Calculated properties

Q: What does LC-ωPBE-D3(BJ)/SMD//B3LYP-D4 with no outer waters give for the aqueous conversion of [Cu(NO3)(OH)(H2O)4] (octahedral, doublet, ligand bound by 1 O) to [Cu(NO3)(OH)(H2O)3] (square pyramidal, doublet, ligand bound by 1 O) (balanced by liquid water; ligand, in any protonation state: nitrate) (remark: not checked against measurements)?
A: The standard Gibbs energy change at 25 °C is -16.0 kJ/mol.

Q: What does ωB97M-V/SMD//B3LYP-D4 with 12 explicit outer waters and a learned potential's vibrations give for the aqueous conversion of [Zr(C3H2O4)(OH)(H2O)4]⁺ (capped trigonal prismatic, singlet, ligand bound by 2 carboxyl O) to [Zr(C3H2O4)(OH)(H2O)5]⁺ (dodecahedral, singlet, ligand bound by 2 carboxyl O) (balanced by liquid water; ligand, in any protonation state: malonate) (remark: not checked against measurements; unsure by about 10 kJ/mol)?
A: The standard Gibbs energy change at 25 °C is 9.0 kJ/mol.

Q: What does ωB97M-V/SMD//B3LYP-D4 with no outer waters give for the aqueous conversion of [Mn(CH2N5)(OH)(H2O)4] (distorted octahedral, sextet, ligand bound by 1 ring N) to [Mn(CH2N5)(OH)(H2O)2] (tetrahedral, sextet, ligand bound by 1 ring N) (balanced by liquid water; ligand, in any protonation state: 5-aminotetrazolate) (remark: not checked against measurements)?
A: The standard Gibbs energy change at 25 °C is 5.8 kJ/mol.

Q: What does LC-ωPBE-D3(BJ)/SMD//B3LYP-D4 with no outer waters give for the aqueous conversion of [ReO3(C6H5O2)(H2O)] (distorted octahedral, singlet, ligand bound by 1 phenolic O and 1 phenolic OH, protonated at coordinated phenolic O) to [ReO3(C6H5O2)] (trigonal bipyramidal, singlet, ligand bound by 1 phenolic O and 1 phenolic OH, protonated at coordinated phenolic O) (balanced by liquid water; ligand, in any protonation state: catecholate) (remark: not checked against measurements)?
A: The standard Gibbs energy change at 25 °C is -8.2 kJ/mol.

Q: What does r2SCAN-D4/SMD//B3LYP-D4 with no outer waters give for the aqueous conversion of [Ce(C2H3O2)2(H2O)6]²⁺ (bicapped square antiprismatic, singlet, ligand bound by 4 carboxyl O) to [Ce(C2H3O2)2(H2O)5]²⁺ (capped square antiprismatic, singlet, ligand bound by 4 carboxyl O) (balanced by liquid water; ligand, in any protonation state: acetate) (remark: not checked against measurements)?
A: The standard Gibbs energy change at 25 °C is -1.8 kJ/mol.

Q: What does ωB97M-V/SMD//B3LYP-D4 with no outer waters give for the aqueous conversion of [Fe(H3SiO4)(OH)(H2O)4] (octahedral, quintet, ligand bound by 1 O, protonated at O ×3) to [Fe(H3SiO4)(OH)(H2O)3] (square pyramidal, quintet, ligand bound by 1 O, protonated at O ×3) (balanced by liquid water; ligand, in any protonation state: silicate) (remark: not checked against measurements)?
A: The standard Gibbs energy change at 25 °C is -7.9 kJ/mol.

Q: What does ωB97M-V/SMD//B3LYP-D4 with no outer waters give for the aqueous conversion of [Cu(H2O2)(O2)(H2O)4]⁺ (octahedral, triplet, ligand bound by 1 O and 1 OH, protonated at O and coordinated O) to [Cu(H2O2)(O2)(H2O)3]⁺ (octahedral, singlet, ligand bound by 2 O and 1 OH, protonated at O and coordinated O) (balanced by liquid water; ligand, in any protonation state: peroxide) (remark: not checked against measurements; a ligand is largely a radical, so the oxidation state is only formal)?
A: The standard Gibbs energy change at 25 °C is 69.2 kJ/mol.

Q: What does ωB97M-V/SMD//B3LYP-D4 with no outer waters give for the aqueous conversion of [Bi(C2H6NO)(C2H8NO)(H2O)4]³⁺ (distorted pentagonal bipyramidal, singlet, ligand bound by 1 alcohol O, 1 alcohol OH and 1 amine N, protonated at amine N and coordinated alcohol O) to [Bi(C2H7NO)(C2H8NO)(OH)(H2O)4]³⁺ (pentagonal bipyramidal, singlet, ligand bound by 1 alcohol O and 1 alcohol OH, protonated at amine N ×2 and coordinated alcohol O) (balanced by liquid water; ligand, in any protonation state: ethanolamine) (remark: not checked against measurements)?
A: The standard Gibbs energy change at 25 °C is 19.7 kJ/mol.

Q: What does PBE0-D3(BJ)/SMD//B3LYP-D4 with no outer waters give for the aqueous conversion of [Hf(C6H5O3)(OH)3(H2O)] (distorted octahedral, singlet, ligand bound by 1 carbonyl O and 1 phenolic O) to [Hf(C6H5O3)(OH)3(H2O)2] (pentagonal bipyramidal, singlet, ligand bound by 1 carbonyl O and 1 phenolic O) (balanced by liquid water; ligand, in any protonation state: maltolate) (remark: not checked against measurements)?
A: The standard Gibbs energy change at 25 °C is 31.0 kJ/mol.

Task: estimate the ωB97M-V/SMD//B3LYP-D4 with no outer waters result for the aqueous conversion of [Fe(C6H9N3O2)(OH)(H2O)3]²⁺ (octahedral, sextet, ligand bound by 1 carboxyl O and 1 ring N, protonated at amine N and ring N) to [Fe(C6H8N3O2)(H2O)3]²⁺ (octahedral, sextet, ligand bound by 1 amine N, 1 carboxyl O and 1 ring N, protonated at ring N) (balanced by liquid water; ligand, in any protonation state: L-histidinate) (remark: not checked against measurements).
Answer: standard Gibbs energy change at 25 °C 2.4 kJ/mol

Task: estimate the PBE0-D3(BJ)/SMD//B3LYP-D4 with no outer waters result for the aqueous conversion of [Fe(C2H8N2)(OH)(H2O)3]⁺ (distorted octahedral, quintet, ligand bound by 2 amine N) to [Fe(C2H8N2)(OH)(H2O)2]⁺ (trigonal bipyramidal, quintet, ligand bound by 2 amine N) (balanced by liquid water; ligand, in any protonation state: ethylenediamine) (remark: not checked against measurements).
Answer: standard Gibbs energy change at 25 °C -9.4 kJ/mol

Q: What does ωB97M-V/SMD//B3LYP-D4 with no outer waters give for the aqueous conversion of [Ca(C2H4NO2)(OH)(H2O)5] (capped trigonal prismatic, singlet, ligand bound by 1 carboxyl O) to [Ca(C2H4NO2)(OH)(H2O)4] (octahedral, singlet, ligand bound by 1 carboxyl O) (balanced by liquid water; ligand, in any protonation state: glycinate) (remark: not checked against measurements)?
A: The standard Gibbs energy change at 25 °C is 7.0 kJ/mol.